DFT results

HISS gives WRu3Al2 (space group P4/mmm) (+2% biaxial strain parallel to (100), zero out-of-plane strain) (remark: without LO-TO splitting) a highest zone-center phonon frequency of 384 cm-1.
DFT-PBEsol predicts that Al2CS (space group P-4m2) has a calculated smallest direct gap of 1.300 eV.
DFT-HSE06 predicts that HfZr2S3Se3 (space group P3m1) (on the lattice of TiZr2S3Se3) has a calculated band gap of 1.05 eV.
DFT-r2SCAN predicts that MgSi4 (space group I4/m) has a density of 2.905 g/cm³, a mean distance to the nearest neighbour of 2.625 Å, a lattice constant a of 6.851 Å, a lattice constant c of 3.328 Å and a mean distance from the Si site to its 12 nearest neighbours of 2.825 Å.
DFT-r2SCAN predicts that PtPdCoNi (space group Imma) has a formation energy of -0.08 eV/atom.
MVS predicts that InAlPSb (space group R3m) (-3.6% biaxial strain parallel to (0001), zero out-of-plane strain) (remark: doubtful: the gap is so narrow that the bands may be crossed or inverted) has a calculated smallest direct gap of 0.615 eV.
GW (G₀W₀@PBE) predicts that MgCdZnS3 (space group P1) has a calculated band gap of 3.29 eV.
DFT-r2SCAN predicts that InAl2P3 (space group P3m1) (-0.5% equibiaxial strain in (0001)) has a volume of 22.0 Å³/atom.
DFT-HSE06 gives GaSiCN (space group P3m1) a calculated smallest direct gap of 4.173 eV.
optB88-vdW gives Sn2NbTe2 (space group I4/mmm) a calculated band gap of 0.00 eV.
DFT (LDA) predicts that ZnPd2In (space group P4/mmm) has a formation energy of -0.52 eV/atom.
DFT-HSE06 predicts that Cd6Te5Se (space group Cm) (+1.5% equibiaxial strain in (010)) (remark: without LO-TO splitting) has a highest zone-center phonon frequency of 165 cm-1.